According to DFT-r2SCAN, Zr2Se in P4/nmm, no. 129 has an area-weighted mean surface energy from the Wulff construction of 0.60 J m-2, a proportion of the equilibrium particle surface occupied by the dominant facet type of 68 %, a flatness of the Wulff polyhedron of 3.95, a Wulff shape elongation of 1, a sphericity of the equilibrium crystal shape of 0.66 and a 5 nm particle formation energy of -0.839 eV atom⁻¹. At the r2SCAN+rVV10 level, CsRbAuTl2In4 in I4mm, no. 107 shows an area-weighted mean surface energy from the Wulff construction of 0.28 J m-2, a proportion of the equilibrium particle surface occupied by the dominant facet type of 57 %, a flatness of the Wulff polyhedron of 2.54, a Wulff shape elongation of 1, a sphericity of the equilibrium crystal shape of 0.78 and a 5 nm particle formation energy of -0.138 eV atom⁻¹. According to DFT-r2SCAN, MoB4 (molybdenum tetraboride) in P63/mmc, no. 194 has an area-weighted mean surface energy from the Wulff construction of 3.19 J m-2, a proportion of the equilibrium particle surface occupied by the dominant facet type of 41 %, a flatness of the Wulff polyhedron of 1, a Wulff shape elongation of 1.46, a sphericity of the equilibrium crystal shape of 0.94 and a 5 nm particle formation energy of -0.052 eV atom⁻¹. According to DFT-r2SCAN, type-II clathrate elemental silicon in Fd-3m, no. 227 has an area-weighted mean surface energy from the Wulff construction of 1.17 J m-2, a proportion of the equilibrium particle surface occupied by the dominant facet type of 34 %, a flatness of the Wulff polyhedron of 1, a Wulff shape elongation of 1, a sphericity of the equilibrium crystal shape of 0.98 and a 5 nm particle formation energy of 0.292 eV atom⁻¹. Measurements on Si (phase not stated) find a surface energy of 1.8 J/m² (single crystal, 77 K, fracture surface energy, in liquid N2, cleavage fracture). At the DFT-r2SCAN level, Sc35GeN32 in P4mm, no. 99 shows an area-weighted mean surface energy from the Wulff construction of 0.95 J m-2, a proportion of the equilibrium particle surface occupied by the dominant facet type of 52 %, a flatness of the Wulff polyhedron of 2.17, a Wulff shape elongation of 1, a sphericity of the equilibrium crystal shape of 0.75 and a 5 nm particle formation energy of -1.941 eV atom⁻¹. At the DFT-r2SCAN level, Zr5In4 in I4/mmm, no. 139 shows an area-weighted mean surface energy from the Wulff construction of 1.41 J m-2, a flatness of the Wulff polyhedron of 1, a Wulff shape elongation of 1.17, a sphericity of the equilibrium crystal shape of 0.93 and a 5 nm particle formation energy of -0.130 eV atom⁻¹. According to r2SCAN+rVV10, CsTi3Bi4 in R-3m, no. 166 has an area-weighted mean surface energy from the Wulff construction of 0.35 J m-2, a proportion of the equilibrium particle surface occupied by the dominant facet type of 70 %, a flatness of the Wulff polyhedron of 4.34, a Wulff shape elongation of 1, a sphericity of the equilibrium crystal shape of 0.65 and a 5 nm particle formation energy of -0.277 eV atom⁻¹. At the DFT-r2SCAN level, Ti8O15 in Cmm2, no. 35 shows an area-weighted mean surface energy from the Wulff construction of 0.79 J m-2, a flatness of the Wulff polyhedron of 1.16, a Wulff shape elongation of 1.2 and a 5 nm particle formation energy of -3.152 eV atom⁻¹. At the DFT-r2SCAN level, LaNb3O6 in P63/mcm, no. 193 shows an area-weighted mean surface energy from the Wulff construction of 1.74 J m-2, a proportion of the equilibrium particle surface occupied by the dominant facet type of 29 %, a flatness of the Wulff polyhedron of 1.07, a Wulff shape elongation of 1, a sphericity of the equilibrium crystal shape of 0.96 and a 5 nm particle formation energy of -2.802 eV atom⁻¹. According to DFT-r2SCAN, Ta9W6TlIn2 in Pmmn, no. 59 has an area-weighted mean surface energy from the Wulff construction of 0.50 J m-2, a proportion of the equilibrium particle surface occupied by the dominant facet type of 85 %, a flatness of the Wulff polyhedron of 11.58, a Wulff shape elongation of 1 and a sphericity of the equilibrium crystal shape of 0.40. According to DFT-r2SCAN, CsTi4Ru10Al4As2 in I4/mmm, no. 139 has an area-weighted mean surface energy from the Wulff construction of 0.72 J m-2, a proportion of the equilibrium particle surface occupied by the dominant facet type of 74 %, a flatness of the Wulff polyhedron of 5.94, a Wulff shape elongation of 1, a sphericity of the equilibrium crystal shape of 0.58 and a 5 nm particle formation energy of -0.557 eV atom⁻¹. At the r2SCAN+rVV10 level, Y8O7(O2)5 in P-1, no. 2 shows an area-weighted mean surface energy from the Wulff construction of 1.05 J m-2, a proportion of the equilibrium particle surface occupied by the dominant facet type of 53 %, a flatness of the Wulff polyhedron of 1.96, a Wulff shape elongation of 1.28, a sphericity of the equilibrium crystal shape of 0.77 and a 5 nm particle formation energy of -3.005 eV atom⁻¹. At the DFT-r2SCAN level, CoIr7Au in P-3m1 shows an area-weighted mean surface energy from the Wulff construction of 1.29 J m-2, a proportion of the equilibrium particle surface occupied by the dominant facet type of 60 %, a flatness of the Wulff polyhedron of 3.06, a Wulff shape elongation of 1, a sphericity of the equilibrium crystal shape of 0.71 and a 5 nm particle formation energy of 0.246 eV atom⁻¹. At the DFT-r2SCAN level, LiIr in P-6m2, no. 187 (face: (0 0 1)) shows an area-weighted mean surface energy from the Wulff construction of 1.76 J m-2, a proportion of the equilibrium particle surface occupied by the dominant facet type of 35 %, a flatness of the Wulff polyhedron of 1.23, a Wulff shape elongation of 1, a sphericity of the equilibrium crystal shape of 0.96 and a 5 nm particle formation energy of -0.076 eV atom⁻¹. At the DFT-r2SCAN level, In2Ti8N9 in R-3m, no. 166 shows an area-weighted mean surface energy from the Wulff construction of 0.71 J m-2, a proportion of the equilibrium particle surface occupied by the dominant facet type of 68 %, a flatness of the Wulff polyhedron of 4.24, a Wulff shape elongation of 1, a sphericity of the equilibrium crystal shape of 0.63 and a 5 nm particle formation energy of -1.536 eV atom⁻¹. At the r2SCAN+rVV10 level, NaCaSn3GeAs4 in R3m, no. 160 shows an area-weighted mean surface energy from the Wulff construction of 0.59 J m-2, a flatness of the Wulff polyhedron of 1.25, a Wulff shape elongation of 1, a sphericity of the equilibrium crystal shape of 0.88 and a 5 nm particle formation energy of -0.322 eV atom⁻¹.